crystal	symmetry	case	theory	remark	result	experimental value
CdZnW2O8	P2	+0.8% uniaxial strain along [001]	GGA-PBE	-	unit cell dimension a 4.896 Å; b 5.948 Å; c 5.091 Å; ρ 7.545 g cm⁻³; ⟨dNN⟩ 1.908 Å; shortest W–neighbor distance in the first coordination shell 1.802 Å	-
HfMoN2	P-6m2	-2% uniaxial strain along [1-100]	DFT-LDA	-	calculated band gap 0.00 eV	-
HfO8Zr3	P-4m2, tetragonal	-	MACE-MPA-0 (machine-learned potential)	-	average volume per atom 11.6 Å3/atom	-
Li2SeO4	Cmcm	on the lattice of Li2SO4	HSE06@PBE	-	calculated band gap 5.79 eV	-
ErS2	P4/nmm, tetragonal	-	HSE	-	maximum site-projected spin moment 2.991 μ_B	-
CIn2S	P3m1, trigonal	+1% biaxial strain in the (0001) plane	GGA-PBEsol	-	average volume per atom 20.9 Å3/atom	-
Ca4BiAs	I4mm	-	MACE-MPA-0 (machine-learned potential)	-	Voigt–Reuss–Hill shear modulus 24.15 GPa; modulus of elasticity (Hill average) 57.93 GPa; elastic constant C11 57.05 GPa; elastic constant C12 14.84 GPa; elastic constant C13 16.43 GPa; elastic constant C33 84.44 GPa	-
Bi4CaMgMn2	Pmm2, orthorhombic	at 4 GPa	GGA-PBEsol	doubtful	N(E) within ~0.2 eV of EF 0.515 states/eV per atom	-
Hf2TaS3Se3	P3m1	-	PBE+D3(BJ)	-	unit cell dimension a 3.570 Å; c 17.76 Å; ρ 7.378 g cm⁻³; ⟨dNN⟩ 2.558 Å; shortest Se–neighbor distance in the first coordination shell 2.628 Å; maximum first-shell Se–neighbour separation r_max 2.656 Å	-
rocksalt PbSe	-	-	r²SCAN	-	Voigt–Reuss–Hill shear modulus 30.51 GPa; modulus of elasticity (Hill average) 76.97 GPa; elastic constant C11 134.0 GPa; elastic constant C12 13.65 GPa; elastic constant C44 18.66 GPa	shear modulus 25.4 GPa, Young's modulus 64.3 GPa (polycrystal, resonant ultrasound spectroscopy), C11 123.7 GPa (rock salt, 298 K), C12 19.7 GPa (rock salt, 77.4 K), C44 16.42 GPa (rock salt, 195.8 K)
BCFe	P6_3mc, hexagonal	-	GGA-PBE	-	ρ 5.406 g cm⁻³; ⟨dNN⟩ 1.750 Å; unit cell dimension a 2.724 Å	-
O1-NiO2	P-3m1, trigonal	-1.5% biaxial strain in the (0001) plane	PBE+D3(BJ)	without LO-TO splitting	maximum zone-center phonon frequency (no LO-TO splitting) 647 cm⁻¹	-